DFT results

According to LDA, the iron cobalt aluminum silicide FeCo5Al3Si3 in Imm2 (remark: doubtful: it includes the strain energy of another functional's geometry) has an E_mix (ref. Co2AlSi and Fe2AlSi, both Fm-3m) of -4.145 meV per atom.